Computed values

| formula | symmetry | theory | r²SCAN energy gap with spin-orbit interaction [eV] |
|---|---|---|---|
| SrH2Cl2 | C2/m, No. 12 | r²SCAN with spin–orbit coupling | 6.55 |
| C9H7NS | P2_12_12_1, No. 19 | r²SCAN with spin–orbit coupling | 3.07 |
| K2YAcTe4 | P2/m, No. 10 | r²SCAN with spin–orbit coupling | 1.58 |
| SiAsTe3 | R-3, No. 148 | r²SCAN with spin–orbit coupling | 0.68 |
| C16H11NOS2 | P-1, No. 2 | r²SCAN with spin–orbit coupling | 2.64 |
| Sc2O2Se | P6_3/mmc, No. 194 | r²SCAN with spin–orbit coupling | 1.35 |
| LaAsSe3 | Pnma, No. 62 | r²SCAN with spin–orbit coupling | 0.46 |
| Cs2AgLaBr6 | Fm-3m, No. 225 | r²SCAN with spin–orbit coupling | 3.62 |